According to r2SCAN+rVV10, the reaction BCl3(g) → BCl2* + Cl* (dissociative adsorption) at the two atoms of one dimer (bare Si and bare Si) on otherwise H-terminated Si(001)-(2×1) (surface supercell of 2.36 nm²) (remark: not checked against measurements) has a product energy referenced to the separated reactants of -2.49 eV.

At the HSE06-D3(BJ)//r2SCAN+rVV10 level, the reaction SiH3CH3(g) + H* → SiH2CH3* + H2(g) (exchange with a surface group; the two bonds swap partners) at a surface Ge atom next to Si on Si(001)-2×1 with H termination (simulation cell of area 2.36 nm²) (remark: not checked against measurements; a state may be no true minimum) shows a ΔE (separated reactants → adsorbed products, before desorption) of -0.47 eV and a volatile by-product desorption energy of 0.03 eV.

At the r2SCAN+rVV10 level, the etch step *WCl + *Cl → WCl2(g) (the W is an adatom, and takes Cl from the terrace) on W(110) bearing 0.9 terrace Cl per nm² (cell area 1.13 nm²) (remark: not checked against measurements; the open-shell product is less sure) shows a net reaction energy after product desorption of 6.97 eV and a ΔE_des of the gaseous product of 6.95 eV.

According to ωB97M-V//r2SCAN+rVV10 with a CCSD(T) cluster correction, the reaction OH* + CF3C2H4SH → C3H4F3S* + H2O on amorphous SiO₂ surface with an OH density of 4.1 nm⁻² (supercell area of 1.45 nm²) (remark: not checked against measurements; one patch of a glass that a learned potential made; the slab has a lower form) has a reaction energy to the adsorbed products, relative to the separated reactants of 0.18 eV, an E(separated products) − E(separated reactants) of 0.34 eV and an energy required to desorb the gaseous product of 0.16 eV.

According to r2SCAN on r2SCAN+rVV10 geometries, the reaction Si-N + H2O → Si-OH + H-N of one molecule with one Si-N bond in a-SiBCN containing 8 at.% H (Si₂₈B₂₄N₅₄C₈H₁₀ cell) (single representative site, r(Si–N) = 1.74 Å, 4 N on the attacked Si, 1 B + 2 Si on the leaving N, angles to the bond 116°/121°) (remark: the same calculation in r2SCAN+rVV10 missed its lab check on reaction energies; the glass is a bond-switching model; other bonds change too; this glass's gap and easiest reactions may be those of defects; the attacked bond doesn't fully break) has a ΔE_rxn (vs. free molecule + empty glass, negative = favourable) of 0.90 eV.

According to optB88-vdW//rev-vdW-DF2, the SiHI* → SiH* + I* step on ruthenium/silicon-terminated CsCl-type RuSi(110) (remark: not checked against measurements) has a surface reaction energy ΔE, each adsorbate in its own cell of -0.16 eV.

At the r2SCAN+rVV10//rev-vdW-DF2 level, the bond-breaking step that turns adsorbed Ni(C₂H₅)Cl into adsorbed Ni(C₂H₄)Cl plus hydrogen adatom on Al/Ni-terminated NiAl(110) (remark: this method puts whole depositions too far uphill) shows a surface reaction energy ΔE, each adsorbate in its own cell of -0.22 eV.

At the r2SCAN+rVV10//rev-vdW-DF2 level, the reaction TaCp(CO)2* → Ta(CO)2* + (Cp)* on Al-terminated Al3Ta(110) (remark: this method puts whole depositions too far uphill) shows a surface reaction energy ΔE, each adsorbate in its own cell of 1.52 eV.

At the optB88-vdW//rev-vdW-DF2 level, the Ta(CH₃NCH₂)* ⟶ Ta* + CH₃NCH₂* dissociation on the Si-terminated (10-12) facet of TaSi₂ (remark: this method puts whole depositions too far uphill) shows a surface reaction energy ΔE, each adsorbate in its own cell of 0.75 eV.

According to r2SCAN+rVV10, the reaction GaCl3(g) → GaCl2* + Cl* (dissociative adsorption; GaCl2 goes to the Ga atom and Cl to the As atom) at a threefold atom at the trench's edge and the dimer atom that it bears (bare Ga and bare As) on clean GaAs(001)-β2(2×4) (2.55 nm² cell) (remark: not checked against measurements; one fragment hasn't reached its own site; other bonds change too) has a product energy referenced to the separated reactants of 0.13 eV.

According to RPBE//rev-vdW-DF2, the bond-breaking step that turns adsorbed CHCHCC into adsorbed CCHCC plus hydrogen adatom on Al/Co-terminated CoAl(110) (remark: not checked against measurements) has a surface reaction energy ΔE, each adsorbate in its own cell of -0.07 eV.

At the rev-vdW-DF2 level, SiI₃OH* → SiI₂OH* + I* on the Si-terminated (10-11) surface of hexagonal MoSi₂ (remark: not checked against measurements; the surface itself rearranges) shows a surface reaction energy ΔE, each adsorbate in its own cell of -1.55 eV.

According to ωB97M-V//r2SCAN+rVV10, the reaction O-H* + Ru(EtCp)2 → O-Ru(EtCp)* + EtCpH (Ru(EtCp)2 = bis(ethylcyclopentadienyl)ruthenium) at a full inhibitor layer of (dimethylamino)trimethylsilane (bound by SiMe3(NMe2) + H* → SiC3H9* + C2H7N; 2.0 per nm²), less one molecule per cell, on β-Si₃N₄(0001) slab carrying 6.0 OH and 6.0 NH surface groups per nm² (supercell area of 1.50 nm²) (remark: not checked against measurements; the slab has a lower form) has a reaction energy to the adsorbed products, relative to the separated reactants of 0.25 eV and an E(separated products) − E(separated reactants) of 1.87 eV.

At the optB88-vdW//rev-vdW-DF2 level, CH₃NC(CH₃)NCH₂O* + O* -> CH₃NC(CH₃)NCHO* + OH* on Cu (111) (remark: not checked against measurements) shows a surface reaction energy ΔE, each adsorbate in its own cell of -0.90 eV.

According to r2SCAN+rVV10//rev-vdW-DF2, the step Si₂H₆* + Br* → SiH₃SiH₂* + HBr* on Mo(110) with a preadsorbed Br coverage of 5.3 nm⁻² (A = 1.12 nm²) (remark: not checked against measurements; an adsorbed state may be short-lived; only a state on top of the layer, and a chemisorbed one may have been missed; it may split as it lands; the layer rearranges into a higher form than its reference, and a lower one may exist) has a surface reaction energy ΔE, each adsorbate in its own cell of -0.12 eV.

According to RPBE//rev-vdW-DF2, the reaction Al(N(CH3)2)* + H* → Al* + HN(CH3)2* on Al-terminated Al3Ti(110) (remark: this method puts whole depositions too far uphill) has a surface reaction energy ΔE, each adsorbate in its own cell of -0.31 eV.

At the optB88-vdW//rev-vdW-DF2 level, the reaction Ti(N(CH3)2)3(Cp)* + H* → Ti(N(CH3)2)3* + CpH* on N/Ti-terminated TiN(100) (remark: this method puts whole depositions too far uphill) shows a surface reaction energy ΔE, each adsorbate in its own cell of -1.15 eV.

At the optB88-vdW//r2SCAN+rVV10 level, the reaction Ru(PhEt)(Et-chd) → Ru(PhEt)* + Et-chd (Ru(PhEt)(Et-chd) = (1-ethyl-1,4-cyclohexadiene)(ethylbenzene)ruthenium) on amorphous Al₂O₃ surface with an OH density of 7.2 nm⁻² (supercell area of 1.11 nm²) (remark: not checked against measurements; one patch of a glass that a learned potential made; the slab has a lower form) shows an E(separated products) − E(separated reactants) of 1.56 eV.

According to RPBE//rev-vdW-DF2, the reaction Ru(chd)(CO)3* → Ru(chd)(CO)2* + CO* on Ru(10-15) (chd: 1,3-cyclohexadiene) (remark: this method puts whole depositions too far uphill) has a surface reaction energy ΔE, each adsorbate in its own cell of -1.49 eV.

According to r2SCAN+rVV10//rev-vdW-DF2, the reaction Ti(N(CH3)2)Cl* → Ti(N(CH3)2)* + Cl* on Si-terminated C54-TiSi2(111) (remark: this method puts whole depositions too far uphill) has a surface reaction energy ΔE, each adsorbate in its own cell of 0.70 eV.

According to rev-vdW-DF2, Ta(NH)F₃* → Ta(NH)F₂* + F* on the N-terminated ε-TaN(10-11) surface (remark: this method puts whole depositions too far uphill) has a surface reaction energy ΔE, each adsorbate in its own cell of -0.49 eV.

According to rev-vdW-DF2, the reaction CH3CHO* → CH3CO* + H* on Ni-terminated δ-Ni2Si(100) (axes b < a < c) (remark: not checked against measurements) has a surface reaction energy ΔE, each adsorbate in its own cell of -0.23 eV.

At the optB88-vdW//r2SCAN+rVV10 level, the reaction butanal → butanal* (bound by its C and its O) on amorphous HfO2 with 6.7 OH per nm² (1.19 nm² cell) (remark: not checked against measurements; one patch of a glass that a learned potential made) shows a reaction energy to the adsorbed products, relative to the separated reactants of -0.81 eV.

At the optB88-vdW//rev-vdW-DF2 level, the reaction acac* → CH3C(O)CHC(CH2)O* + H* on Ni/Si-terminated NiSi(010) (axes b < a < c) (acac: acetylacetonate) (remark: not checked against measurements) shows a surface reaction energy ΔE, each adsorbate in its own cell of 0.02 eV.

At the rev-vdW-DF2//r2SCAN+rVV10 level, the etch step (*F)2(*O)2(*OH)GaF → the surface without it + GaF3(g) (GaF3 leaving; once the site has reacted with 3 HF) on adsorbate-free amorphous InGaZnO₄ (cell area 1.16 nm²) (remark: not checked against measurements; one patch of a glass that a learned potential made; other bonds change too) shows a net reaction energy after product desorption of 2.57 eV.

At the optB88-vdW//rev-vdW-DF2 level, splitting of chemisorbed Rh(PF₃) into a rhodium adatom and adsorbed PF₃ on Rh(111) (remark: this method puts whole depositions too far uphill) shows a surface reaction energy ΔE, each adsorbate in its own cell of -0.06 eV.

At the rev-vdW-DF2 level, the reaction Rh(C2H4)2(Cp)* → Rh(C2H4)(Cp)* + C2H4* on Al/Rh-terminated RhAl(110) (remark: this method puts whole depositions too far uphill) shows a surface reaction energy ΔE, each adsorbate in its own cell of -1.56 eV.

At the rev-vdW-DF2 level, the reaction Al(CH3CH(CH2)CH3)2(iPr-amd)* → Al(CH3CH(CH2)CH3)(iPr-amd)* + CH3CH(CH2)CH3* on Al-terminated θ-CuAl2(001) (iPr-amd: N,N'-diisopropylacetamidinate) (remark: this method puts whole depositions too far uphill) shows a surface reaction energy ΔE, each adsorbate in its own cell of -0.61 eV.

At the RPBE//rev-vdW-DF2 level, the reaction AlH2(CH3)* → AlH2* + CH3* on Al-terminated RuAl(100) (remark: this method puts whole depositions too far uphill) shows a surface reaction energy ΔE, each adsorbate in its own cell of 0.42 eV.

According to r2SCAN+rVV10, the reaction O-H* + MoOCl4 → O-MoOCl3* + HCl on amorphous Si₂N₂O with surface coverages of 1.7 nm⁻² for NH₂, 3.4 nm⁻² for OH and 3.4 nm⁻² for NH (supercell area of 1.18 nm²) (remark: not checked against measurements; its edge-sharing tetrahedra may be unusually reactive; one patch of a glass that a learned potential made; the adsorbed by-product has given its proton to another atom; the slab has a lower form) has a reaction energy to the adsorbed products, relative to the separated reactants of -1.21 eV and an energy required to desorb the gaseous product of 0.74 eV.

According to RPBE//rev-vdW-DF2, the elementary step *SiN(CH₃)₂ + *H → *HN(CH₃)₂ + *Si on the Si-terminated (011) surface of IrSi (b < a < c setting) (remark: not checked against measurements) has a surface reaction energy ΔE, each adsorbate in its own cell of -0.36 eV.

At the RPBE//rev-vdW-DF2 level, the reaction Mo(OH)* + H* → Mo* + H2O* on Mo/N-terminated β-Mo2N(001) (remark: this method puts whole depositions too far uphill) shows a surface reaction energy ΔE, each adsorbate in its own cell of 1.46 eV.